compound & symmetry & system & functional & remark & result \\
\hline
calcium manganese germanide (CaMn$_4$Ge$_6$) & I$\bar{4}$2m & - & DFT-PBEsol & without LO-TO splitting & ω$_{max}$(Γ) 374 cm^-1 \\
Ti$_4$AlSiC$_2$ & P$\bar{6}$m2 & Ta substituting for Ti (site 1 of 2), site fraction 1/16 & MS-B86bl & - & average DOS within approximately ±0.4 eV of the Fermi level 0.376 states/eV per atom \\